Calculated properties

Formula  Symmetry  Functional  Plasma frequency [eV]  Rms Fermi velocity [×10⁵ m/s]  Resistivity times mean free path [×10⁻¹⁶ Ω m²]  Lowest plasma frequency [eV]  Highest plasma frequency [eV]  Resistivity times mean free path along best axis [×10⁻¹⁶ Ω m²]
Al$_{10}$Fe$_2$Hf  Cmcm, orthorhombic  DFT (r2SCAN)  1.79  2.81  46.8  1.72  1.85  45.1
UMnLiSe$_4$  Imma, orthorhombic  r2SCAN+rVV10  1.09  1.96  88.2  0.87  1.35  57.2
SnSe  Fmm2  r2SCAN+rVV10  0.93  4.63  274  0.83  1.06  204
Ni5SiP  P4/mmm  DFT (r2SCAN)  3.73  3.06  12.4  3.65  3.88  12.3
In$_4$PdY  Cmcm, orthorhombic  DFT (r2SCAN)  4.07  7.54  23.8  3.14  5.06  16.0
Zn$_2$Ag$_5$Sr$_4$  P2/m, monoclinic  DFT (r2SCAN)  3.98  5.72  19.1  3.63  4.20  17.7
UNiGa  P-62m  DFT (r2SCAN)  1.63  1.94  38.6  1.39  2.01  22.6
TiGeSi  Fdd2, orthorhombic  DFT (r2SCAN)  5.15  6.41  12.9  4.97  5.30  11.3
Sn$_2$Rh$_2$SrBa  P4mm, tetragonal  DFT (r2SCAN)  3.07  3.32  18.4  2.59  3.28  15.9
Al$_4$PdCoY$_2$  Amm2, orthorhombic  DFT (r2SCAN)  3.61  3.87  15.8  2.82  4.42  11.2
Nb$_3$AsN  Cmcm, orthorhombic  DFT (r2SCAN)  3.71  3.97  15.2  3.10  4.07  12.0
Mo$_3$V$_8$Nb  P3m1, trigonal  DFT (r2SCAN)  3.16  3.00  15.6  2.54  3.44  13.8